DFT results

1. β-Ga2O3, Al at the Ga position, 1 × 10²⁰ charge-neutral defects per cm³ on tetrahedral gallium sites: r2SCAN + T-matrix and Boltzmann transport (remark: this method missed its lab check) mean defect-induced phonon scattering rate at 1.5 THz 0.21 ns⁻¹, mean defect-induced phonon scattering rate at 2 THz 0.82 ns⁻¹, mean defect-induced phonon scattering rate at 3 THz 4.0 ns⁻¹, mean defect-induced phonon scattering rate at 4 THz 18 ns⁻¹, mean defect-induced phonon scattering rate at 6 THz 49 ns⁻¹
2. ZnInGaO4 in R3m, Sn on In's site, ordered model, charge +1, no free-carrier scattering, 1e20 defects/cm³: PBEsol (partly with r2SCAN force constants) + T-matrix and Boltzmann transport (remark: the same calculation in r2SCAN missed its lab check on dopants that give free carriers; the defect's scattering is probably a little low; the real, disordered material conducts heat much less well) mean defect-induced phonon scattering rate at 0.5 THz 0.0035 ns⁻¹, mean defect-induced phonon scattering rate at 1 THz 0.046 ns⁻¹, mean defect-induced phonon scattering rate at 1.5 THz 0.19 ns⁻¹, mean defect-induced phonon scattering rate at 2 THz 0.53 ns⁻¹, mean defect-induced phonon scattering rate at 3 THz 15 ns⁻¹, mean defect-induced phonon scattering rate at 4 THz 15 ns⁻¹